Calculated properties

Sr$_{3}$LaRuZnO$_{8}$ in Amm2
functional: DFT-r2SCAN
cell length a: 5.568 Å
lattice parameter b: 5.548 Å
unit-cell edge length c: 12.59 Å
crystal density: 5.944 g cm⁻³
average nearest-neighbor distance ⟨d$_{NN}$⟩: 2.114 Å
distance from oxygen to the closest atom in its first coordination shell: 1.919 Å

B$_{2}$SbAs in Cm, under uniaxial strain of +2% in the [100] direction
functional: DFT-HSE06
distance from arsenic to the furthest atom in its first coordination sphere: 2.192 Å
mean ε$_{trans}$: -0.292 %

HfTi$_{4}$N$_{5}$ in Immm
functional: DFT-r2SCAN
cell volume per atom: 10.0 Å^3/atom

Mo$_{2}$IrCo$_{2}$Pt$_{3}$ in Pmm2
functional: DFT-r2SCAN
incompressibility: 267 GPa